Computed values

crystal & system & method & remark & charge state stable throughout the band gap of amorphous InGaZnO$_4$ [e] \\
\hline
O vacancy with added 2 Cl near the interface of amorphous SiO$_2$ on amorphous InGaZnO$_4$ (model 2) & 0.5 Å into the amorphous InGaZnO4 from interface 1 & HISS & one site in one model; shallow levels aren't counted; includes a wider rearrangement of the stack & 0.00 \\
defect complex of an oxygen vacancy and an added fluorine atom near the a-Al$_2$O$_3$/a-InGaZnO$_4$ heterointerface & 1.4 Å into the amorphous Al2O3 from interface 2 & r2SCAN meta-GGA & one site in one model; shallow levels aren't counted & 1 \\
O vacancy with 2 Y substituting for 2 neighboring Hf near the a-HfO$_2$/a-InGaZnO$_4$ interface & 0.0 Å into the amorphous HfO2 from interface 1 & TASK & one site in one model; shallow levels aren't counted; a nearby site is lower; a lower state of another sort isn't counted; includes a wider rearrangement of the stack & 0.00 \\